Calculated properties

[r2SCAN meta-GGA] WAl5 intermetallic [R32], +1.2% uniaxial strain parallel to [1-100]: lattice constant a = 4.934 Å, lattice constant c = 13.10 Å, density = 5.796 g/cm³, mean distance to the nearest neighbour = 2.711 Å, shortest distance from W to its first shell of neighbours = 2.713 Å, longest distance from W to its first shell of neighbours = 2.861 Å [experiment: unstrained WAl5 (δ, hexagonal MoAl5-type): density = 5.71 g/cm³ (X-ray)]
[r2SCAN meta-GGA] In4GaP3Sb2 [Imm2]: lattice constant a = 4.286 Å, lattice constant b = 4.306 Å, lattice constant c = 30.43 Å, density = 5.118 g/cm³, mean distance to the nearest neighbour = 2.604 Å